tetragonal Zn4Cu4Ca [I4/m, No. 87] was studied in r²SCAN+D3(BJ), where its formation energy equals -0.08 eV/atom.
Se substituting for Cl (Se_Cl) in trigonal SnYCsCl6 [P312, No. 149] (16.7% Se) was studied in DFT-r2SCAN, where its cell parameter along the c axis equals 7.771 angstrom, its ⟨d⟩ from the doped site to its 2 NNs equals 2.685 angstrom and its change in cell volume per atom equals -3.025 %.
DyMoB4 [Pbam] was studied in DFT-PBEsol, where its a equals 5.973 angstrom, its unit-cell parameter b equals 11.57 angstrom, its cell parameter along the c axis equals 3.563 angstrom, its ρ equals 8.142 g/cc, its mean distance to the closest neighbouring atom equals 2.009 angstrom and its shortest nearest-neighbor distance equals 1.756 angstrom.
L12 AlCu3 [Pm-3m, No. 221] was studied in DFT-PBEsol, where its volume equals 12.0 Å³ per atom.